Sr₃GeO (Imma, No. 74) | PBEsol | formation energy -1.48 eV per atom
LiO₈ (P1̄, No. 2) | HSE06+D3(BJ) | formation energy 0.07 eV per atom
Au₂AlBSe₄ (I4̄, No. 82) | PET-OMAD-S (machine-learned potential) | formation energy -0.18 eV per atom
ordered In₀.₅Al₀.₅P₀.₅Sb₀.₅ (Pm, No. 6) | revTPSS | formation energy -0.15 eV per atom
HfTi3P4 (Pm-3m) | HSE06 | formation energy -1.20 eV per atom
SbSeS (Cm) | PET-MAD-S 1.6+D3(BJ) (machine-learned potential) | formation energy -0.27 eV per atom
ordered Zr₃Sn₀.₅Si₀.₅ (Pm3̄, No. 200) | MS-B86bl | formation energy -0.37 eV per atom
Mg2Pd2Al (Immm) | r²SCAN+SOC | formation energy -0.65 eV per atom
KIn₂F₇ (Cmmm, No. 65) | LDA (remark: doubtful: it includes the strain energy of another functional's geometry) | formation energy -2.81 eV per atom
Ba₄PI₂Br₃ (Cm, No. 8) | r²SCAN | formation energy -2.19 eV per atom
Ga₅N₃P₂ (R3̄m, No. 166) | HSE06 | formation energy 0.18 eV per atom
ordered AgGaTe₁.₅S₀.₅ (C2, No. 5) | AM05 (remark: doubtful: it includes the strain energy of another functional's geometry) | formation energy -0.28 eV per atom
ZrAuIn (F4̄3m, No. 216) | LAK | formation energy -0.53 eV per atom
ordered In₀.₁₂₅Ga₀.₃₇₅Al₀.₅P (R3m, No. 160) | BLYP (remark: doubtful: it includes the strain energy of another functional's geometry) | formation energy -0.60 eV per atom
ordered Cd₂NBr₀.₅I₀.₅ (R3̄m, No. 166) | r²SCAN+SOC | formation energy 0.01 eV per atom
ordered In₀.₂₅Al₀.₂₅Ga₀.₅P₀.₂₅Sb₀.₇₅ (Cm, No. 8) | rSCAN (remark: doubtful: it includes the strain energy of another functional's geometry) | formation energy -0.26 eV per atom
V₄Pd (Fmmm, No. 69) | r²SCAN | formation energy -0.10 eV per atom
Zr₃Al (Pmmn, No. 59) | r²SCAN+D3(BJ) | formation energy -0.29 eV per atom
Li2ThGeSeS3 (Pm) | PBEsol | formation energy -1.26 eV per atom
KIrTe2 (P-3m1) | r²SCAN | formation energy -0.65 eV per atom
BeHg₂Zn₂Te₅ (R3m, No. 160) | PET-MAD-S 1.6 (machine-learned potential) | formation energy -0.37 eV per atom
SrCO₃ (R3m, No. 160) | revTPSS (remark: doubtful: it includes the strain energy of another functional's geometry) | formation energy -2.26 eV per atom [measured: SrCO3 (SOL-A): formation enthalpy -291.55 kcal/mol (298 K)]
LaGdCo₆B₄ (P6/mmm, No. 191) | PBEsol | formation energy -0.47 eV per atom
CaMgRb₂I₆ (Pm, No. 6) | r²SCAN+rVV10 | formation energy -1.82 eV per atom
Ba2PbO4 (Pbam) | PBEsol | formation energy -2.03 eV per atom
LaZnAl₃ (I4̄m2, No. 119) | PBEsol | formation energy -0.38 eV per atom
HfHgSe₂ (R3̄m, No. 166) | PBEsol | formation energy -0.93 eV per atom
Cs2PdClBr3 (Amm2) | r²SCAN | formation energy -1.54 eV per atom
MgZn3Hg2S5Se (Cm) | PET-MAD-S 1.6 (machine-learned potential) | formation energy -0.82 eV per atom
ZrPt₂SSe₅ (P3m1, No. 156) | HSE06+D3(BJ) | formation energy -0.83 eV per atom
SrGe₂S₃ (P3̄m1, No. 164) | SCAN | formation energy -0.90 eV per atom
LaYRhGe (Amm2, No. 38) | optB88-vdW (remark: doubtful: it includes the strain energy of another functional's geometry) | formation energy -0.84 eV per atom